* Hf$_{2}$Ru$_{3}$Sn (P-3m1, no. 164): HSE06 calculated smallest direct gap 0.976 eV, hole mass (harmonic mean over directions) 0.234 m_e
* zinc blende SiGe, ε$_{biax}$ = -1% in the (110) plane: TASK calculated smallest direct gap 2.674 eV